DFT results

We ran r2SCAN on NdCuSi (No. 187) (remark: 4f moments left out) and found that its largest local moment is 0.08 Bohr magnetons, its saturation magnetic polarisation Js is 0.05 T and its absolute DOS spin polarization at EF is 38 %. We ran r2SCAN on Na4Mg(CN2)3 (No. 229) and found that its net magnetic moment μ is 0.00 Bohr magnetons per atom.